Computed values

zincite (zinc oxide), substitutional Sn on the Zn site adjacent to a vacant Zn site, charge +1, spin 1/2, about C1 symmetry, nucleus: O with 4 Zn at 1.96 to 1.99 Å, 3.0 Å from the atom with the most spin by PBEsol on HSE06 geometries -> a_iso(¹⁷O) -1.72 MHz, ¹⁷O anisotropic hfi parameter (A∥ − a)/2 -7.29 MHz, ¹⁷O nuclear quadrupole coupling e²Qq/h -0.69 MHz, Voronoi atomic spin population ρ 0.043 electrons
monoclinic ZrO2 in P21/c, vacancy of O, charge +1, spin 1/2, on the O site with 3 Zr at a mean 2.09 Å, about C1 symmetry, nucleus: O with 3 Zr at 2.04 to 2.19 Å, 3.78 Å from the atom with the most spin by PBEsol on HSE06 geometries -> a_iso(¹⁷O) -4.85 MHz, ¹⁷O anisotropic hfi parameter (A∥ − a)/2 -1.11 MHz, ¹⁷O nuclear quadrupole coupling e²Qq/h 0.78 MHz, Voronoi atomic spin population ρ 0.031 electrons
α-aluminum oxide in R-3c, substitutional Hf on the Al site, charge 0, spin 1/2, about C3 symmetry, nucleus: O with 3 Al at 1.84 to 2.00 Å and 1 Hf at 2.17 Å, 2.17 Å from the atom with the most spin, mean of 3 alike by DD-PBE0 on HSE06 geometries -> a_iso(¹⁷O) -11.8 MHz, ¹⁷O anisotropic hfi parameter (A∥ − a)/2 -2.57 MHz, ¹⁷O nuclear quadrupole coupling e²Qq/h 2.53 MHz, Voronoi atomic spin population ρ 0.029 electrons
monoclinic HZO (HfZrO₄) in Pc, hafnium–oxygen divacancy, polar orthorhombic phase, Hf and Zr in alternate (001) planes, charge -1, spin 1/2, on the O site with 2 Hf and 1 Zr at a mean 2.11 Å, about C1 symmetry, nucleus: O with 1 Hf at 2.09 Å and 2 Zr at 2.10 to 2.12 Å, 2.72 Å from the atom with the most spin by PBEsol on HSE06 geometries (remark: this charge is never the stable one) -> a_iso(¹⁷O) -4.18 MHz, ¹⁷O anisotropic hfi parameter (A∥ − a)/2 -4.42 MHz, ¹⁷O nuclear quadrupole coupling e²Qq/h 1.19 MHz, Voronoi atomic spin population ρ 0.027 electrons
α-quartz SiO2 in P3221, interstitial Li, charge 0, spin 1/2, about C1 symmetry, nucleus: O with 2 Si at 1.61 to 1.75 Å and 1 Li at 1.86 Å, 1.75 Å from the atom with the most spin by r²SCAN on HSE06 geometries (remark: this charge is never the stable one; its structure isn't quite that of the measured centre; in a test radical the isotropic part was over 25% off the all-electron value) -> a_iso(¹⁷O) -12.0 MHz, ¹⁷O anisotropic hfi parameter (A∥ − a)/2 -0.97 MHz
HfO2 in Pca21, Al on Hf's site, charge 0, spin 1/2, about C1 symmetry, nucleus: O with 3 Hf at 2.02 to 2.10 Å, 2.8 Å from the atom with the most spin by HSE06 (remark: a lower, rearranged state exists; the electron may be partly the host's own) -> a_iso(¹⁷O) -3.37 MHz, ¹⁷O anisotropic hfi parameter (A∥ − a)/2 -3.04 MHz, ¹⁷O nuclear quadrupole coupling e²Qq/h -1.04 MHz, asymmetry parameter of the electric-field-gradient (EFG) tensor 0.80, Voronoi atomic spin population ρ 0.015 electrons, PAW-sphere s spin population of the atom 0.001 electrons
cubic magnesium oxide (MgO) in Fm-3m, vacant Mg site, charge +1, spin 3/2, about C2v symmetry, nucleus: O with 5 Mg at 2.12 to 2.23 Å, 2.97 Å from the atom with the most spin by DD-PBE0 on HSE06 geometries (remark: HSE06, which gave the structure, may spread the hole too far) -> a_iso(¹⁷O) -17.2 MHz, ¹⁷O anisotropic hfi parameter (A∥ − a)/2 -39.6 MHz, ¹⁷O nuclear quadrupole coupling e²Qq/h -15.1 MHz, Voronoi atomic spin population ρ 0.808 electrons
monoclinic IGZO (InGaZnO₄) in P2/m, Ga-on-Zn antisite defect adjacent to substitutional N on the O site, Ga and Zn ordered in rows, charge +1, spin 1/2, on the O site with 2 Ga and 2 Zn at a mean 2.03 Å, about Cs symmetry, nucleus: O with 1 Ga at 1.91 Å and 3 In at 2.20 to 2.21 Å, 2.8 Å from the atom with the most spin by DD-PBE0 on HSE06 geometries -> a_iso(¹⁷O) -6.97 MHz, ¹⁷O anisotropic hfi parameter (A∥ − a)/2 -5.02 MHz, ¹⁷O nuclear quadrupole coupling e²Qq/h -1.35 MHz, Voronoi atomic spin population ρ 0.027 electrons
cassiterite (tin dioxide), substitutional F on the O site adjacent to a vacant Sn site, charge -2, spin 1/2, about C1 symmetry, nucleus: O with 3 Sn at 2.07 to 2.08 Å, 2.63 Å from the atom with the most spin by r²SCAN on HSE06 geometries (remark: in a test radical the isotropic part was over 25% off the all-electron value) -> a_iso(¹⁷O) -15.9 MHz, ¹⁷O anisotropic hfi parameter (A∥ − a)/2 -14.6 MHz